Calculated properties

We ran r2SCAN+U+rVV10 on KNa2ScAl2V8Si14O46 in P1 and found that its E$_{form}$ is -2.9 eV per atom.

When BaMnTaO5 in P-1 is calculated with r2SCAN+U, the E$_{form}$ is -2.9 eV per atom.

We ran r2SCAN+U on K9Co7O16 in P2 and found that its E$_{form}$ is -1.4 eV per atom.

When Ti$_{4}$B$_{2}$C$_{3}$ in P$\bar{3}$m1 (no spin) is calculated with DFT-r2SCAN, the E$_{form}$ is -1.0 eV per atom.

When Zn2MnSnO6 in P-1 is calculated with r2SCAN+U+rVV10, the E$_{form}$ is -1.8 eV per atom.

When Sr$_{2}$Ta$_{2}$O$_{5}$(SO$_{4}$)$_{2}$ in Cmce is calculated with DFT-r2SCAN, the E$_{form}$ is -2.6 eV per atom.

When monoclinic Pb$_{3}$(PO$_{4}$)$_{2}$ in C2/c is calculated with r2SCANh, the E$_{form}$ is -2.1 eV per atom. In the lab, it shows a formation enthalpy of -620.3 kcal/mol (single crystal, 298 K).

When Y2RuO7 in Cm is calculated with r2SCAN+rVV10, the E$_{form}$ is -2.3 eV per atom.

We ran DFT-r2SCAN on Ti$_{2}$MoCr in Cmmm and found that its E$_{form}$ is 0.1 eV per atom.

We ran DFT-r2SCAN on Nb$_{2}$O$_{3}$ in Pbcn and found that its E$_{form}$ is -2.6 eV per atom.

We ran DFT-r2SCAN on Ag$_{3}$VO$_{4}$ in R3m and found that its E$_{form}$ is -1.2 eV per atom.

When DyZr$_{3}$N$_{2}$ in R$\bar{3}$m (no spin) is calculated with DFT-r2SCAN, the E$_{form}$ is -1.3 eV per atom.

We ran DFT-r2SCAN on ZnO in Cmmm and found that its E$_{form}$ is -1.5 eV per atom. When ZnO (wurtzite, P63mc) is measured, the formation enthalpy is -350 kJ/mol (300 K).

When CrReO$_{4}$ in C2/m is calculated with r2SCAN+U, the E$_{form}$ is -2.1 eV per atom.

When TiCrSi$_{2}$ in Immm is calculated with DFT-r2SCAN, the E$_{form}$ is -0.5 eV per atom.

When CaMgFe$_{2}$O$_{5}$ in Cmcm is calculated with r2SCAN+U, the E$_{form}$ is -2.4 eV per atom.

We ran r2SCAN+rVV10 on Zn$_{3}$SnO$_{5}$ in Pmn2$_{1}$ and found that its E$_{form}$ is -1.7 eV per atom.

When SnMo$_{3}$SiN$_{5}$ in P2/m is calculated with r2SCAN+rVV10, the E$_{form}$ is -0.7 eV per atom.

We ran r2SCAN+U on MnVO$_{3}$ in Cc and found that its E$_{form}$ is -2.3 eV per atom.

We ran DFT-r2SCAN on ZnGa6PbAs8 in F-43m and found that its E$_{form}$ is -0.3 eV per atom.

When Ba2OsC2 in I4/mmm is calculated with DFT-r2SCAN, the E$_{form}$ is 0.6 eV per atom.

When Nb$_{7}$C$_{2}$ in Cmc2$_{1}$ is calculated with DFT-r2SCAN, the E$_{form}$ is -0.3 eV per atom.

When La$_{2}$ZnNiS$_{5}$ in P2$_{1}$ is calculated with r2SCAN+rVV10, the E$_{form}$ is -1.6 eV per atom.

When Cu$_{2}$O(SO$_{4}$) in C2/c is calculated with DFT-HSE06, the E$_{form}$ is -1.0 eV per atom. Experimentally, Cu2O(SO4) (C2/m) has a formation enthalpy of -223.8 kcal/mol (single crystal, 298 K).

We ran DFT-r2SCAN on Li6LaAs3 in P63mc and found that its E$_{form}$ is -1.0 eV per atom.

When Nb$_{5}$N$_{4}$ in I4/mmm is calculated with DFT-r2SCAN, the E$_{form}$ is -1.1 eV per atom.

We ran DFT-r2SCAN on MnHf$_{3}$N$_{3}$ in P4/nmm and found that its E$_{form}$ is -1.6 eV per atom.

When ZnNiSb2S5 in Pbcm is calculated with r2SCAN+rVV10, the E$_{form}$ is -0.3 eV per atom.

When Cu$_{2}$CoSe$_{3}$ in Cm is calculated with r2SCAN+rVV10, the E$_{form}$ is -0.1 eV per atom.

When SrOs$_{2}$O$_{6}$ in Pmma is calculated with DFT-r2SCAN, the E$_{form}$ is -1.6 eV per atom.

When AuCAs in P2/m is calculated with r2SCAN+rVV10, the E$_{form}$ is 0.0 eV per atom.

We ran DFT-r2SCAN on Fe$_{3}$AlIr$_{2}$O$_{9}$ in P6$_{3}$/mcm and found that its E$_{form}$ is -1.5 eV per atom.